Task: estimate the vdW-DF-C09 result for Nb5Te2 [I4/mmm].
Answer: average volume per atom 20.8 Å^3/atom